1. trigonal BeO$_{2}$Zn(11-20) slab in No. 156, t$_{film}$ = 4.5 Å: DFT-PBE surface energy 0.69 J/m²
2. orthorhombic AsIn$_{3}$P$_{2}$(010) slab in No. 44, t$_{film}$ = 6.4 Å: DFT-HSE06 theoretical smallest direct gap 1.579 eV
3. rhombohedral BeCSiTe in No. 160, free-standing 2D crystal, 2 monolayers: PBE+D3(BJ) cleavage energy 0.64 J/m²
4. monoclinic HfS$_{5}$SeSn$_{2}$ in No. 8: PBE+D3(BJ) mean electron effective mass 0.61 electron masses